Computed values

## α-anhydrous magnesium sulfate, at 7.5 gigapascals
PET-OMAD-S (machine-learned potential) results
G_H: 65.78 GPa
modulus of elasticity (Hill average): 163.7 GPa
Poisson's ratio (Voigt–Reuss–Hill average): 0.244
longitudinal sound velocity v_l (polycrystalline): 7.694 km s⁻¹
speed of sound (shear waves, polycrystal): 4.475 km s⁻¹
elastic Debye temperature θ_D: 682.9 K

## BaMg2PAs (P3m1)
r2SCAN results
volume: 26.0 Å³ per atom

## Cu1 Nb1 Ni6 (Cmmm, #65)
vdW-DF-cx results
E_form: -0.09 eV per atom

## Co3 Ru1 Zr2 (R-3m, #166)
PBEsol+SOC results
electronic density of states near the Fermi level (within about 0.2 eV): 1.176 states/eV per atom

## Ag1 O1 Se1 Y1 (P4/nmm, #129)
MACE-MPA-0 (machine-learned potential) results
single-crystal elastic constant C44: 11.22 GPa
Poisson's ratio (Voigt–Reuss–Hill average): 0.332
longitudinal sound velocity v_l (polycrystalline): 3.834 km s⁻¹
speed of sound (shear waves, polycrystal): 1.922 km s⁻¹
elastic Debye temperature θ_D: 241.0 K

## Hf1 O1 S2 Zn1 (Cc, #9)
LDA results
E_form: -1.95 eV per atom

## K1 P2 Pd2 (I4/mmm, #139)
PBEsol results
volume: 20.6 Å³ per atom

## Ge1 Mo6 Si2 (P-62m, #189)
PBEsol results
calculated energy gap: 0.00 eV